{"formula": "AgSn2", "sg": "I4/mmm", "case": "neutral tin-on-silver antisite (SnAg), supercell size: 27 atoms", "xc": "DFT (PBEsol)", "density of states within about 0.4 eV of the Fermi level [states/eV per atom]": 0.395}